{"compound": "orthorhombic TaNb₂Ru₃", "space_group": "Pmma, no. 51", "method": "r2SCAN", "resistivity–mean free path product along the worst axis [×10⁻¹⁶ Ω m²]": 57.6}
{"compound": "monoclinic CaLa₈Rh₄", "space_group": "C2/m, no. 12", "method": "r2SCAN", "average volume per atom [Å3/atom]": 34.3}
{"compound": "monoclinic Na₆TlSb₄", "space_group": "C2/c, no. 15", "method": "r2SCAN+rVV10", "per-atom electron population of the occupied Tl(6s) states": 1.5, "centroid of the occupied Tl 6s PDOS (EF = 0) [eV]": -6.72, "per-atom electron population of the occupied Tl(6p) states": 1.9, "per-atom electron population of the occupied Sb(5s) states": 1.7, "centroid of the occupied Sb 5s PDOS (EF = 0) [eV]": -9.00, "per-atom electron population of the occupied Sb(5p) states": 4.0}
{"compound": "Au4Si", "space_group": "C2221", "method": "r2SCAN", "remark": "metallic, and in good metals electrons carry most of the heat", "K/G": 4.91, "longitudinal speed of sound [km s⁻¹]": 3.22, "shear sound velocity [km s⁻¹]": 1.29, "average sound velocity [km s⁻¹]": 1.46, "Debye temperature [K]": 165, "minimum lattice thermal conductivity [W/(m·K)]": 0.46}
{"compound": "hexagonal Sr₂Pd₃In", "space_group": "P6₃/mmc, no. 194", "method": "r2SCAN", "E_f [eV per atom]": -0.65}
{"compound": "tetragonal Nb₄WGe₃", "space_group": "I4/mcm, no. 140", "method": "r2SCAN", "reflectivity for light of wavelength 450 nm [%]": 51, "reflectivity for light of wavelength 550 nm [%]": 54, "reflectivity for light of wavelength 633 nm [%]": 56, "reflectivity for light of wavelength 650 nm [%]": 56}
{"compound": "tetragonal TiCu", "space_group": "P4mm, no. 99", "method": "r2SCAN", "mean net atomic charge of Ti from Bader analysis [e]": 0.96, "mean net atomic charge of Cu from Bader analysis [e]": -0.87}
{"compound": "La8Co3Pt", "space_group": "P1", "method": "r2SCAN", "elastic constant C44 [GPa]": 9.6, "elastic constant C55 [GPa]": 16.2, "elastic constant C66 [GPa]": 10.3, "elastic constant C14 [GPa]": -4.1, "elastic constant C15 [GPa]": 4.9, "elastic constant C16 [GPa]": -0.8}
{"compound": "orthorhombic YRh₄Ge₂", "space_group": "Pnma, no. 62", "method": "r2SCAN", "EFG tensor eigenvalue Vzz for Y [×10²¹ V/m²]": 2.47, "ηQ(Y)": 0.50}
{"compound": "hexagonal CsGaSiO₄", "space_group": "P6₃, no. 173", "method": "HSE06", "calculated smallest direct gap [eV]": 6.05, "calculated band gap including spin-orbit coupling [eV]": 6.02}
{"compound": "trigonal La₉In₃O₂", "space_group": "P-3m1, no. 164", "method": "r2SCAN", "average volume per atom [Å3/atom]": 28.8}
{"compound": "cubic TiRuZn₄", "space_group": "F-43m, no. 216", "method": "r2SCAN", "mean net atomic charge of Ti from Bader analysis [e]": 1.43, "mean net atomic charge of Ru from Bader analysis [e]": -0.81, "mean net atomic charge of Zn from Bader analysis [e]": -0.15}